Calculated properties

compound & symmetry & system & theory & remark & result \\
\hline
Si substituting for one Rh atom at a depth of 4.3 Å in Rh(111) & - & - & rev-vdW-DF2 & - & height h of Si above the top atoms of the bare surface -4.36 Å; Si off-centering distance 0.02 Å; nearest-neighbor Si–Rh distance 2.66 Å; Bader effective charge of Si 0.68 e; greatest distance moved by a host atom 0.03 Å \\
reaction [FeCl$_{2}$(H$_{2}$O)$_{4}$]⁺ ⇌ [FeCl$_{2}$(OH)(H$_{2}$O)$_{2}$] + H$_{2}$O + H⁺ in aqueous solution & - & - & ωB97M-V/SMD//B3LYP-D4 with 12 explicit outer waters & this method missed its lab check; the method's mean absolute error on like measurements is 1.6 log units & pK_a at 25 °C 2.9; standard free energy of reaction (ΔG°_r, 25 °C) 16.7 kJ mol⁻¹ \\
TaH$_{2}$ & Fm$\bar{3}$m & - & optB88-vdW//rev-vdW-DF2 & not checked against measurements & E$_{f}$ -0.10 eV per atom \\
dissociation step H$_{2}$(a) → 2 H(a) over Ru(0001) with an adlayer of 3.9 C$_{2}$H$_{5}$ per nm² & - & simulation cell of 1.02 nm² in the surface plane & harmonic transition-state theory on r2SCAN+rVV10//rev-vdW-DF2 & the same calculation in rev-vdW-DF2 missed its lab check on clean surfaces' barriers; an adsorbed state may be short-lived & log10 of the forward rate coefficient in s⁻¹ at 200 °C 11.4; log10 of the forward rate coefficient in s⁻¹ at 300 °C 11.8; log10 of the forward rate coefficient in s⁻¹ at 400 °C 12.0 \\